LAK on r2SCAN geometries gives a Ga atom (bonded to 5 O; 3.93 Å from the defect) at an O vacancy holding one H (charge +1; as H on metal; the missing O was bonded to 2 In and 2 Zn; nearest metals In at 2.0 Å, Zn at 2.2 Å, Zn at 2.2 Å, In at 2.6 Å and Zn at 3.2 Å) in amorphous-phase InGaZnO$_4$ (remark: such values missed their lab check; a learned potential made the glass) a quadrupole coupling C_Q of ⁷¹Ga of 16.2 MHz.
r2SCAN gives a Ga atom (bonded to 5 O; 3.51 Å from the defect) at interstitial H (charge -1; as H on metal; nearest metals Ga at 1.6 Å, Ga at 2.1 Å, Ga at 2.8 Å, Ga at 2.8 Å and Ga at 3.5 Å) in amorphous-phase Ga$_2$O$_3$ (remark: such values missed their lab check; a learned potential made the glass; usually not the lowest form at this charge) a quadrupole coupling C_Q of ⁷¹Ga of 7.0 MHz and a field-gradient asymmetry η of 0.59.